1. gas-phase reaction cyclo[CH2CH2CH2CH2CH2] → cyclo[CH2CH2CH2CHCH] + H2: transition-state theory on PBE0-D3(BJ) with Lindemann falloff (remark: the same calculation in ωB97M-V missed its lab check on main-group rates) base-10 logarithm of the reaction rate constant in s⁻¹ at 300 °C in N2 at 100 Pa -28.9
2. F out-diffusion at Si-terminated Mo3Si(110), 1.5 F atoms/nm², from its most stable site up to 2.15 Å deep to that on the surface: RPBE + harmonic transition-state theory on rescaled rev-vdW-DF2 geometries and vibrations (remark: not checked against measurements; the saddle leads to a state with a displaced host atom) lg(k/s⁻¹) at 200 °C 12.2, lg(k/s⁻¹) at 300 °C 12.3, lg(k/s⁻¹) at 400 °C 12.4
3. amorphous hydrogenated silicon-rich nitride (SiN:H) with 13 atomic percent hydrogen (simulation cell Si52N56H16), reaction Si-N + HF → Si-F + H-N of one molecule with one Si-N bond, at one 1.75 Å bond picked as typical, with the attacked Si bonded to 4 N, and the leaving N to 3 Si at angles of 118° and 127° to the bond: transition-state theory on r2SCAN+rVV10 (remark: not checked against measurements; the glass is a bond-switching model; may be several orders of magnitude too high; the attacked bond doesn't fully break; a higher saddle may lie on the way; no tunnelling or back reaction) log10 rate coefficient (s⁻¹, molecule already at the bond, 25 °C) -15.6, reaction rate per bond at 25 °C in equilibrium with a gas reservoir at 1 bar (log10 of the value in s⁻¹) -15.6
4. BPSG (Si28B6P4O75 model, Si:B:P = 14:3:2), reaction B-O + H2O → B-OH + H-O of one molecule with one B-O bond, at one 1.37 Å bond picked for a low transition state, with the attacked B bonded to 3 O, and the leaving O to 1 B and 1 Si at an angle of 123° to the bond: transition-state theory on r2SCAN+rVV10 (remark: not checked against measurements; the glass is a bond-switching model; may be several orders of magnitude too high; no tunnelling or back reaction) log10 rate coefficient (s⁻¹, molecule already at the bond, 25 °C) -4.3, reaction rate per bond at 25 °C in equilibrium with a gas reservoir at 1 bar (log10 of the value in s⁻¹) -4.3